DFT results

Compound  Space group  Case  Method  Remark  Result
wurtzite GaN  P63mc  B on Ga's site next to B on Ga's site, charge +1, spin 1/2, about C1 symmetry, nucleus: N with 1 B at 1.60 Å and 2 Ga at 2.00 to 2.01 Å, with the most spin  r2SCAN on HSE06 geometries  -  quadrupolar coupling constant CQ for nitrogen-14 3.74 MHz; spin-up minus spin-down electron count in the atom's Voronoi cell 0.803 electrons
wurtzite AlN  -  substitutional P impurity at the N site, charge +3, spin 1/2, about C1 symmetry, nucleus: N with 4 Al at 1.83 to 1.91 Å, 3.19 Å from the atom with the most spin, mean of 2 alike  r2SCAN on HSE06 geometries  a lower, rearranged state exists  quadrupolar coupling constant CQ for nitrogen-14 0.43 MHz; spin-up minus spin-down electron count in the atom's Voronoi cell 0.079 electrons
cubic BN  -  B self-interstitial, charge +2, spin 1/2, about C3v symmetry, nucleus: N with 4 B at 1.54 to 1.58 Å, 3.54 Å from the atom with the most spin, mean of 3 alike  r2SCAN on HSE06 geometries  this charge is never the stable one  quadrupolar coupling constant CQ for nitrogen-14 0.20 MHz; spin-up minus spin-down electron count in the atom's Voronoi cell 0.004 electrons
Si₂N₂O  Cmc2₁  substitutional Al impurity at the Si site, charge +1, spin 1, about C1 symmetry, nucleus: N with 2 Si at 1.69 to 1.71 Å and 1 Al at 1.79 Å, 2.9 Å from the atom with the most spin  r2SCAN on HSE06 geometries  -  quadrupolar coupling constant CQ for nitrogen-14 -1.00 MHz; spin-up minus spin-down electron count in the atom's Voronoi cell 0.095 electrons
β-Si₃N₄  -  substitutional As impurity at the N site, charge -1, spin 1/2, on the N site with 3 Si at a mean 1.74 Å, about C1 symmetry, nucleus: N with 3 Si at 1.71 to 1.76 Å, 1.76 Å from the atom with the most spin  r2SCAN on HSE06 geometries  this charge is never the stable one; the sign means little, as η is near 1  quadrupolar coupling constant CQ for nitrogen-14 1.34 MHz
monoclinic ZrO₂  -  N interstitial, charge -2, spin 1/2, about C1 symmetry, nucleus: N with 3 Zr at 2.12 to 2.18 Å and 2 O at 2.20 to 2.42 Å, part of the defect and with the most spin  r2SCAN on HSE06 geometries  this charge is never the stable one  quadrupolar coupling constant CQ for nitrogen-14 4.89 MHz; spin-up minus spin-down electron count in the atom's Voronoi cell 0.732 electrons
beta-Ga₂O₃  C2/m  vacancy–N defect pair (V_Ga–N_O), charge +3, spin 1/2, on the Ga site with 4 O at a mean 1.84 Å and the O site with 3 Ga at a mean 1.91 Å, about Cs symmetry, nucleus: N with 3 O at 1.32 to 1.33 Å, part of the defect and with the most spin  r2SCAN on HSE06 geometries  -  quadrupolar coupling constant CQ for nitrogen-14 -5.56 MHz; spin-up minus spin-down electron count in the atom's Voronoi cell 0.467 electrons
diamond cubic Si  -  N–Ge defect pair (Nᵢ–Ge_Si), charge 0, spin 1/2, about Cs symmetry, nucleus: N with 3 Si at 1.73 to 1.77 Å, part of the defect, 1.73 Å from the atom with the most spin  DD-PBE0 on HSE06 geometries  -  quadrupolar coupling constant CQ for nitrogen-14 -2.40 MHz; spin-up minus spin-down electron count in the atom's Voronoi cell 0.018 electrons
4H-SiC  -  N–C defect pair (Nᵢ–Cᵢ), 4H polytype, charge 0, spin 1/2, about C1 symmetry, nucleus: N with 1 C at 1.43 Å and 2 Si at 1.65 to 1.72 Å, part of the defect, 2.22 Å from the atom with the most spin  DFT-HSE06  this charge is never the stable one; the sign means little, as η is near 1  quadrupolar coupling constant CQ for nitrogen-14 2.90 MHz; electric field gradient asymmetry parameter 0.96